Formula  Symmetry  Method  net spin moment [μ_B/atom]
triclinic AuIn16Nb15O48 (gold indium niobium oxide)  P1, #1  r²SCAN+rVV10  0.0
monoclinic Cr3NiP4 (chromium nickel phosphide)  Pm, #6  r²SCAN  0.0
tetragonal La5AgTe4 (lanthanum silver telluride)  I4/m, #87  r²SCAN  0.0
tetragonal InSb2Se  P4/mmm, #123  GGA-PBEsol  0.0
A15 Nb3Sn  Pm-3n  LDA  0.0
tetragonal Fe-Ni compound Fe3Ni4  I4/mmm, #139  r²SCAN  1.6
orthorhombic BaSi2  Pnma, #62  HSE06  0.0
monoclinic Li2Pb2S3 (lithium lead sulfide)  C2/m, #12  HSE06+D3  0.0
monoclinic Cu8Ga7SbO16  C2/m, #12  GGA-PBEsol  0.0
Cu8CoAl15O32  C2/m  r²SCAN+U  0.0
Ba4Ta2O9  P-6  HSE06  0.0
Sr4Ti5Si4O22  C2/m  r²SCAN+U  0.0